Computed values

| Formula | Symmetry | System | Functional | Remark | Result |
|---|---|---|---|---|---|
| Fe2Pd3Ni intermetallic | - | (100)-oriented film, t_film ≈ 12 Å, surface ∥ parent {112}_tet, Ru replacing the outermost Fe | DFT (r2SCAN) | - | average DOS within approximately ±0.2 eV of the Fermi level 0.703 states/eV per atom; degree of spin polarisation around E_F -67.33 %; highest spin magnetic moment among all atomic sites 3.413 μ_B |
| barium palladium germanide BaPdGe2 | R-3m | (11-20) face, slab thickness = 6.4 Å | r2SCAN+SOC | doubtful: it includes the strain energy of another functional's geometry | surface energy γ 0.70 J/m2 |
| lithium silver chloride LiAgCl2 | P-4m2 | tellurium atom occupying a chlorine lattice site, 1 out of 16 | WC | - | net spin magnetization integrated over the cell 1 μ_B; highest spin magnetic moment among all atomic sites 0.558 μ_B |
| 4H-NbSe2 | P-6m2 | - | DFT (LDA) | - | average DOS within approximately ±0.4 eV of the Fermi level 0.745 states/eV per atom |
| titanium germanide Ti5Ge3 | P-31m | - | DFT (r2SCAN) | - | unit cell dimension a 7.549 angstrom; c 5.195 angstrom |
| barium silicide BaSi2 | Pnma | palladium atom occupying a silicon lattice site (site 3 of 3), 1 out of 16 | DFT (r2SCAN) | - | energy of substitution 0.89 eV |
| La4AgAu3 intermetallic | Pm | - | DFT (r2SCAN) | - | average DOS within approximately ±0.4 eV of the Fermi level 0.833 states/eV per atom; mixing energy relative to LaAu and LaAg in the Pnma structure -2.928 meV/atom |
| HfNiP | Pnma | - | DFT (r2SCAN) | - | average DOS within approximately ±0.4 eV of the Fermi level 0.466 states/eV per atom |
| RhNiCu2 intermetallic | R-3m | (11-20) face, slab thickness = 7.7 Å | DFT (r2SCAN) | - | work function Φ 4.39 eV |
| hafnium vanadium indium carbide HfV3In2C2 | P3m1 | - | optB88-vdW | - | average DOS within approximately ±0.4 eV of the Fermi level 0.666 states/eV per atom |
| MnFe | P-3m1 | (10-10) surface, 4.2 Å film | PBEsol+DMFT | - | maximum dynamically screened moment of a d shell in the paramagnetic state 1.744 μ_B; max. instantaneous d moment 2.645 μ_B; mass enhancement m*/m 2.686 |
| Ba2Sr2Pd | P4/mmm | neutral Ar interstitial, 30-atom cell, from the pure elements | r2SCAN+SOC | doubtful: it includes the strain energy of another functional's geometry | formation energy E_f 1.11 eV |
| MoSeTe | - | isolated sheet | DFT-PBEsol | - | VBM depth below vacuum 5.04 eV |
| Pd2P2O7 | C2/c | copper atom occupying a palladium lattice site (site 2 of 2), 1 out of 8 | hybrid DFT (HSE06) | - | energy of substitution -0.94 eV |
| Ag9Cu9Al16In2 intermetallic | Cm | middle pair | r2SCAN+rVV10 | - | average DOS within approximately ±0.4 eV of the Fermi level 0.283 states/eV per atom |
| CaIrO4 | P21/c | - | MACE-MPA-0 (machine-learned potential) | - | G_VRH 49.76 GPa; modulus of elasticity (Hill average) 129.0 GPa; ν (Hill average) 0.297; isotropic aggregate V_P 5.087 km/s; transverse elastic wave velocity in the polycrystal 2.735 km/s; Debye temperature Θ_D from the average sound velocity 393.6 K |
| Sc5RuPd4 intermetallic | P4/mmm | (110) face, slab thickness = 9.1 Å | BEEF-vdW | doubtful | average DOS within approximately ±0.2 eV of the Fermi level 0.637 states/eV per atom |
| strontium copper fluoride SrCuF4 | I4/mcm | oxygen atom occupying a fluorine lattice site, 1 out of 16 | DFT (r2SCAN) | - | energy of substitution 3.47 eV |
| Ta3Nb4 intermetallic | I4/mmm | (110) face, slab thickness = 11.6 Å | DFT (r2SCAN) | doubtful | average DOS within approximately ±0.2 eV of the Fermi level 1.400 states/eV per atom |
| W2NCl8 | P-1 | - | DFT (r2SCAN) | - | average DOS within approximately ±0.4 eV of the Fermi level 0.498 states/eV per atom |
| hafnium nickel carbide Hf2NiC | Cmcm | (001) face, slab thickness = 10.1 Å | BLYP | - | work function Φ 2.88 eV |
| Pt5NiGeSi2 | Amm2 | (010) surface, 11.5 Å film | hybrid DFT (HSE06) | - | average DOS within approximately ±0.2 eV of the Fermi level 0.178 states/eV per atom |
| uranium cadmium oxide UCdO4 | Cmmm | - | DD-PBE0 | - | computed widest gap in the density of states around E_F 4.167 eV; computed energy of the lowest unoccupied state relative to the highest occupied state 4.167 eV |
| molybdenum gallium carbide Mo2Ga2C | P63/mmc | tin atom occupying a gallium lattice site, 1 out of 16 | DFT (LDA) | doubtful: it includes the strain energy of another functional's geometry | energy of substitution 0.33 eV |
| niobium silicide Nb2Si | I4/mcm | (101) face, slab thickness = 5.9 Å | DFT (LDA) | - | work function Φ 4.08 eV |
| barium silver copper fluoride BaAg2CuF8 | I-4 | neutral vacant silver site (4-fold site), vs. pure elements, 24 atoms/cell | r2SCAN+rVV10 | doubtful: it includes the strain energy of another functional's geometry | formation energy E_f 4.37 eV |
| Ga5NPAs3 (010) | Imm2 | slab thickness = 7.6 Å | hybrid DFT (HSE06) | - | surface energy γ 0.61 J/m2 |
| AgCuZnGeTe4 | I-4 | - | hybrid DFT (HSE06) | - | average DOS within approximately ±0.4 eV of the Fermi level 0.030 states/eV per atom |
| Cu2ZnGeTe4 | I-4 | Cd substituting for Cu (site 2 of 2), 10% Cd | vdW-DF3-opt1 | - | computed energy of the lowest unoccupied state relative to the highest occupied state 0.000 eV |
| In2GeSiO7 | Cm | titanium atom occupying an indium lattice site, 1 out of 6 | r2SCAN+rVV10 | - | computed widest gap in the density of states around E_F 3.327 eV; computed energy of the lowest unoccupied state relative to the highest occupied state 0.000 eV |
| indium gallium aluminum telluride In2GaAlTe4 | I-42m | neutral gallium self-interstitial, vs. pure elements, 32 atoms/cell | hybrid DFT (HSE06) | doubtful: it includes the strain energy of another functional's geometry | formation energy E_f 0.96 eV |
| Cu4In4TeSe3S4 | P1 | - | vdW-DF2 | - | mixing energy relative to CuInSeS and CuInTeS in the P1 structure 9.175 meV/atom |